r²SCAN run on Cu8Ge (I4/mmm) finished: formation energy = 0.01 eV per atom
r²SCAN run on CaPbY₄O₈ (F4̄3m, cubic) finished: formation energy = -3.38 eV per atom
HSE06 run on Sc₅Pt₄In (P4/mmm, tetragonal) (remark: doubtful: it includes the strain energy of another functional's geometry) finished: formation energy = -1.22 eV per atom
PET-OMAD-S (machine-learned potential) run on La4Al3 (R-3) finished: formation energy = -0.34 eV per atom